r²SCAN on r²SCAN+rVV10 geometries run on gaseous tris(tert-butyl)aluminium (Al(tBu)3), C atom (bonded to 3 H and C; one of 9 alike), isolated molecule finished: Bader atomic charge q(C) in the electronic ground state = 0.01 e, Bader charge of C with the core hole (hole charge included) = -1.08 e, range of initial-state C 1s core-level shifts among like atoms (max − min) = 0.21 eV
LAK on r²SCAN geometries run on amorphous InGaZnO4, O atom (bonded to 2 Ga and 1 Zn; 3.06 Å from the defect) at interstitial H (charge -1; as H on metal; nearest metals Ga at 1.7 Å, Zn at 1.7 Å, Ga at 3.0 Å, In at 3.3 Å and Ga at 3.4 Å) (remark: such values missed their lab check; a learned potential made the glass; the structure isn't a minimum in HSE06; usually not the lowest form at this charge; the sign means little, as η is near 1) finished: C_Q (e²qQ/h) of ¹⁷O = -3.15 MHz
HSE06 on r²SCAN geometries run on amorphous In2O3, In atom (bonded to 6 O; 3.94 Å from the defect) at an O vacancy (charge 0; the missing O was bonded to 4 In; nearest metals In at 1.8 Å, In at 2.0 Å, In at 2.6 Å, In at 3.0 Å and In at 3.7 Å) (remark: such values missed their lab check, which had only other elements; a learned potential made the glass; it may ionize in a larger cell) finished: ¹¹⁵In quadrupole coupling C_Q (eQV_zz/h) = -187 MHz
r2SCAN run on NiSi [Pnma], Mo on Ni's site, rich limits set by the pure elements or spontaneous vacancies, ignoring other compounds (remark: not checked against measurements) finished: heat of solution of bulk molybdenum at the Ni-rich limit = 1.51 eV, heat of solution of bulk molybdenum at the Si-rich limit = 0.57 eV
r²SCAN + T-matrix and Boltzmann transport run on rutile SnO2 [P42/mnm], Nb on Sn's site, charge +1, no free-carrier scattering, 1e20 defects/cm³, averaged over directions (remark: this method missed its lab check on dopants that give free carriers; the defect's scattering is probably a little low; the change in the bonds probably reaches beyond the atoms calculated) finished: κ_lat(200 K) = 65.1 W m⁻¹ K⁻¹, κ_lat(400 K) = 29.9 W m⁻¹ K⁻¹, κ_lat(600 K) = 19.4 W m⁻¹ K⁻¹
HSE06 run on Cl_O in W(110)/m-HfO2(010)/W(110) (O excess of 5.6 nm⁻²), distance to the outermost electrode plane 2.1 Å, interface 1, neighbours: 2 Hf, 2 W, sheet density 9.4×10¹³ cm⁻² (remark: one site in one model; the defect moves or rebonds away from this site; includes another atom's leaving its site; includes a wider rearrangement of the stack; not checked against measurements) finished: ΔEf at the gate-electrode Fermi level, Cl2 and O2 molecules as references = 3.89 eV
r²SCAN+rVV10 run on hydrogenated amorphous SiCN with 39 atomic percent hydrogen (simulated as Si36N22C28H54), reaction Si-H + HCl → Si-Cl + H2 of one molecule with one Si-H bond, at one 1.49 Å bond picked for a low transition state, with the attacked Si bonded to 1 H, 1 N and 2 C, and the leaving H to 1 Si, at the transition state (remark: the glass is a bond-switching model) finished: partial charge of the attacked silicon from Bader analysis = 2.82 e, net atomic charge of the leaving H from Bader analysis = -0.24 e, partial charge (Bader) on the molecule's Cl = -0.72 e, Bader charge of the transferred hydrogen = 0.16 e
ωB97M(2) with measured sublimation enthalpies run on the reaction Ir(CH2CHCH2)(CO)3(g) → Ir(s) + 1/2 CH3CHCH2(g) + 1/2 CH2CCH2(g) + 3 CO(g) (remark: the same calculation in ωB97M-V missed its lab check) finished: 298 K reaction enthalpy = 2.31 eV
rev-vdW-DF2 run on HCOO* on Mo(110), slab area 1.12 × 10⁻¹⁴ cm² per cell finished: adlayer formation energy per adsorbate at 0.9 nm⁻², from H2O(g), CH4(g) and H2(g) = -0.16 eV, adlayer formation energy per adsorbate at 2.7 nm⁻², from H2O(g), CH4(g) and H2(g) = -0.19 eV, adlayer formation energy per adsorbate at 3.6 nm⁻², from H2O(g), CH4(g) and H2(g) = -0.20 eV, adlayer formation energy per adsorbate at 7.1 nm⁻², from H2O(g), CH4(g) and H2(g) = -0.13 eV, adlayer formation energy per adsorbate at 8.0 nm⁻², from H2O(g), CH4(g) and H2(g) = 0.19 eV, adlayer formation energy per adsorbate at 10.7 nm⁻², from H2O(g), CH4(g) and H2(g) = 0.92 eV
HSE06-D3(BJ)//r²SCAN+rVV10 with a ωB97M-V cluster correction run on Si(100) (2×1) reconstructed surface with every dimer atom capped by one H, reaction Si-H* + RuCp2 → Si-Ru(C5H5)* + CpH (RuCp2 = bis(cyclopentadienyl)ruthenium), 1.18 nm² of surface per supercell (remark: r2SCAN+rVV10 missed its lab check on barriers) finished: ΔETS (vs. separated reactants) = 1.40 eV
optB88-vdW//rev-vdW-DF2 run on the reaction SiN(CH3)2* + H* → HN(CH3)2* + Si* on Mo/Si-terminated tetragonal MoSi2(110) (remark: not checked against measurements) finished: reaction energy relative to isolated adsorbed species, without coadsorbate interactions = -0.29 eV
r²SCAN+rVV10 run on polar orthorhombic (Pca21) ZrO2 with Be on 9.38% of the cation sites and compensating vacancies on 4.69% of the O sites, stress-free, one quasi-random Zr29Be3O61 cell (remark: not checked against measurements; a more distorted form of the stress-free polar phase is lower) finished: K_VRH = 194 GPa, polycrystalline shear modulus in the Hill approximation = 84 GPa
r²SCAN ΔSCF on HSE06 geometries run on non-crystalline SiO2 on the (010) plane of beta-phase Ga2O3, O atom (bonded to 3 Ga at 1.83 to 1.93 Å; 5.3 Å into the β-Ga2O3 from the interface) in a stack (remark: atoms' shifts narrowly missed their lab check; one small model of the interface) finished: O 1s core-level shift relative to the mean binding energy inside the β-Ga2O3 = 0.10 eV
r²SCAN+rVV10//rev-vdW-DF2 run on elementary step RuCl2(CO)* + * → RuCl2* + CO* on Ru(0001) (remark: this method puts whole depositions too far uphill) finished: reaction energy relative to isolated adsorbed species, without coadsorbate interactions = -0.45 eV
harmonic transition-state theory on optB88-vdW//rev-vdW-DF2 run on conversion of the ring species cyclo[CCCH2CHCHCHCHCH]* to cyclo[CCCH2CHCHCCHCH]* with release of H* onto Al/Ir-terminated IrAl(110) (remark: the same calculation in rev-vdW-DF2 missed its lab check on barriers) finished: 200 °C forward rate constant, log10(k/s⁻¹) = -0.9, 300 °C forward rate constant, log10(k/s⁻¹) = 1.6, 400 °C forward rate constant, log10(k/s⁻¹) = 3.4, log10 of the site-normalized backward rate constant in s⁻¹ at unit coverages, 300 °C = 2.7
ωB97M-V//ωB97X-D3(BJ) run on gaseous ZrH2Cl, name: chlorodihydridozirconium (remark: a ground state's spin is unsure) finished: contribution of zirconium 4d atomic orbitals to the molecular orbital holding the excess electron in the relaxed anion = 98 %, rms radius of the anion orbital holding the extra electron after geometry relaxation = 1.5 Å
HISS run on Sn_Ga with added H near the a-SiO2/a-InGaZnO4 interface, 0.2 Å from interface 1 on the amorphous InGaZnO4 side (remark: one site in one model; not checked against measurements) finished: passivation reaction energy referenced to H2 molecules, with the Fermi level at mid-gap of amorphous InGaZnO4 (negative = exothermic) = -1.90 eV
scalar-relativistic MP2 run on single gas-phase pair of neutral Ca and Lu atoms, state: lowest found, energy reference: free atoms (remark: not checked against measurements) finished: V(r = 1.6 Å) = 14.01 eV, V(r = 1.8 Å) = 7.520 eV, V(r = 2 Å) = 4.219 eV, V(r = 2.6 Å) = 1.221 eV, V(r = 2.8 Å) = 0.840 eV
scalar-relativistic r²SCAN run on single gas-phase pair of neutral Pt and Pb atoms, lowest-energy electronic state found finished: energy of the next electron configuration found above the lowest at 1.4 Å separation = 0.25 eV, energy of the next electron configuration found above the lowest at 1.5 Å separation = 0.08 eV, energy of the next electron configuration found above the lowest at 1.6 Å separation = 0.67 eV
PBEsol on HSE06 geometries run on 4H-silicon carbide, Al substituting for Si neighboring O in an interstitial position (Al_Si–O_i), 4H polytype, charge 0, spin 1/2, on the quasi-cubic site of Si, about Cs symmetry, nucleus: Al with 1 O at 1.86 Å and 4 C at 1.93 to 2.36 Å, part of the defect, 2.36 Å from the atom with the most spin finished: ²⁷Al quadrupolar coupling constant = 19.8 MHz, net spin within the atom's Voronoi cell = 0.019 electrons
DD-r²SCAN run on beta-gallium(III) oxide, Pt substituting for Ga (Pt_Ga), Ga site, CN = 6 (O), d_avg = 2.00 Å, M = 1 μB (q = 0), 0 μB (q = -1) (remark: a lower electronic state was found; such values missed their lab check) finished: vertical excitation energy from the defect level to the CBM, initial charge state -1 = 2.30 eV
ωB97M-V//r²SCAN+rVV10 run on BBr3 on the hydroxylated (0001) face of alpha-phase Al2O3 bearing 15.3 bridging OH nm⁻², non-dissociative adsorption, θ = 0.73 nm⁻² (remark: not checked against measurements; a bond of the surface opens) finished: adsorption energy (negative if bound) = -1.64 eV
PBE0-D3(BJ)//ωB97X-D3(BJ) run on the gas-phase dissociative ionization e⁻ + Mn(OH) → Mn⁺ + OH + 2 e⁻ (remark: not checked against measurements) finished: thermochemical threshold at 0 K = 10.56 eV
optB88-vdW//rev-vdW-DF2 run on reaction Al(CH3CH(CH2)CH3)3* → Al(CH3CH(CH2)CH3)2* + CH3CH(CH2)CH3* on Al-terminated θ-CuAl2(001) precovered with 1.1 acac per nm², 1.83 nm² cell, acac: acetylacetonate (remark: the same calculation in rev-vdW-DF2 missed its lab check on clean surfaces' barriers; the surface itself rearranges; the barrier may be too high, as the path starts above the reactants' lowest state; the layer rearranges into a higher form than its reference, and a lower one may exist) finished: activation energy from the adsorbed reactant = 0.62 eV